Calculated properties

According to PBE+D3(BJ), InGaS2 [P-3m1] (+1.5% biaxial (0001) strain at constant perpendicular cell length) (remark: without LO-TO splitting) has a highest zone-center phonon of 313 cm⁻¹.
At the DFT (r2SCAN) level, B2 CoGa (under biaxial strain of -3% in the (001) plane) (remark: doubtful: differences from other cells or methods may come from unequal k-meshes, smearings or other settings; without LO-TO splitting) shows a highest zone-center phonon of 258 cm⁻¹.